Calculated properties

C10H14O4Ni in P-1 by r²SCAN+rVV10+SOC -> volume per atom 8.5 A^3/atom